One He atom in glassy Hf$_2$Si$_2$O$_5$N$_2$ (energetically preferred site in one glass model, centered 2.55 Å from the nearest atom of the unperturbed network, closest approach He–O at 2.59 Å) was studied in r2SCAN+rVV10 (remark: not checked against measurements; a learned potential made the glass; a structure isn't fully relaxed), where its binding energy of the dissolved species in the host (free gas as zero, negative if bound) equals 0.06 eV and its ZPE term in the dissolution energy equals 0.04 eV.
The titanium-vacancy pair (Ti$_{Hf}$–V$_{Hf}$) in zircon-type hafnium(IV) silicate (charge -2, atom: Ti with 7 O at 1.83 to 2.16 Å, part of the defect) was studied in PBEsol ΔSCF on r2SCAN geometries (remark: such values missed their lab check, which had only other elements), where its Ti 2p BE shift referenced to the titanium-on-hafnium defect with charge 0 equals -0.82 eV.